[r²SCAN] ordered Cs0.25Rb0.5K0.25Au (#166): closest K–Au contact distance = 3.42 Å, closest Rb–Au contact distance = 3.45 Å, closest Cs–Au contact distance = 3.60 Å
[r2SCAN+U+rVV10] VHCl4 (#15): closest H–Cl contact distance = 1.56 Å, closest V–Cl contact distance = 2.36 Å
[r²SCAN] K3Ca2NbO6 (#12): closest Nb–O contact distance = 2.03 Å, closest Ca–O contact distance = 2.36 Å, closest K–O contact distance = 2.65 Å
[r²SCAN] RbNaCd3O4 (#8): closest Cd–O contact distance = 2.10 Å, closest Na–O contact distance = 2.25 Å, closest Rb–O contact distance = 3.05 Å
[r2SCAN+rVV10] C14H38N8NiO12 (#2): closest H–O contact distance = 0.97 Å, closest N–H contact distance = 1.02 Å, closest H–C contact distance = 1.09 Å, closest N–C contact distance = 1.16 Å, closest C–O contact distance = 1.22 Å, closest N–O contact distance = 1.28 Å
[r²SCAN] NbCrNi6 (#25): first-neighbor distance r(Ni–Ni) = 2.43 Å, closest Cr–Ni contact distance = 2.50 Å, closest Nb–Ni contact distance = 2.52 Å
[r²SCAN] MgZr2Rh5B2 (#127): closest Rh–B contact distance = 2.19 Å, closest Zr–B contact distance = 2.65 Å, closest Mg–Rh contact distance = 2.68 Å
[r2SCAN+rVV10] RbCdBrCl2 (#123): closest Cd–Cl contact distance = 2.59 Å, closest Cd–Br contact distance = 2.73 Å, closest Rb–Br contact distance = 3.66 Å
[r²SCAN] B2 CaCd: closest Ca–Cd contact distance = 3.31 Å
[r2SCAN+rVV10] Tl3AgS2 (C2/m): closest Ag–S contact distance = 2.61 Å, closest Tl–S contact distance = 2.88 Å
[r²SCAN] MnCo2GaC (P4/mmm): closest Co–C contact distance = 1.90 Å, closest Mn–C contact distance = 1.92 Å, closest Mn–Ga contact distance = 2.68 Å
[r2SCAN+rVV10] C6H13InO3 (P1): closest H–C contact distance = 1.09 Å, closest C–O contact distance = 1.22 Å, closest In–C contact distance = 2.15 Å